Computed values

Calculations on the reaction Zn* + F* + SiBr4(g) → ZnBr* + SiFBr3(g) at a top Zn atom (originally bonded to 4 F and 1 O) on fluorinated wurtzite ZnO (10-10) surface with an F coverage of 11.9 nm⁻² (1.34 nm² supercell) with r2SCAN+rVV10 (remark: not checked against measurements; the surface is metastable, as it has a lower form) yield a reaction energy of the ligand's uptake of -1.32 eV.
With RPBE//r2SCAN+rVV10, we obtain for the reaction ZnI* + F* + SiI4(g) → ZnI2* + SiFI3(g) at a top Zn atom (originally bonded to 5 F) on (110) facet of ZnF2 (1.65 nm² supercell) (remark: not checked against measurements; a state may be metastable) a reaction energy of the ligand's uptake of -0.17 eV.
With RPBE//r2SCAN+rVV10, we obtain for the reaction Al(C2H5)2* + F* + Zn(C2H5)2(g) → Al(C2H5)3* + ZnF(C2H5)(g) at a top Al atom (originally bonded to 4 F and 2 O) on amorphous AlOF (1.39 nm² cell of a rebuilt version of the surface) (remark: not checked against measurements; a state may be metastable; one site of one small amorphous model) a reaction energy of the ligand's uptake of 1.91 eV.
With RPBE//r2SCAN+rVV10, we obtain for the reaction Mg* + Hhfac(g) → Mg(hfac)* + H* (on O) at a top Mg atom (originally bonded to 5 O) on adsorbate-free MgO(100) (1.41 nm² supercell) (remark: not checked against measurements) a reaction energy of the ligand's uptake of -0.18 eV.